Task: estimate the ωB97X-D3(BJ) result for the gas-phase protolysis Pt(CH3)2(cod) + HN(CH3)2 → Pt(N(CH3)2)(CH3)(cod) + CH4 (cod: 1,5-cyclooctadiene).
Answer: Pt-N distance (new bond in the first product) 2.00 Å, Pt-N Mayer bond order (new bond in the first product) 0.74, Hirshfeld charge on the Pt in the first product 0.41 e, H-C distance (new bond in the second product) 1.10 Å and H-C Mayer bond order (new bond in the second product) 1.00